Computed values

HfNbPtS6 (P3m1), neutral Pt on the S site (Pt_S) (site 6 of 6), 36-atom cell, chemical potentials of the pure elements by r2SCAN+rVV10 → energy of formation 2.43 eV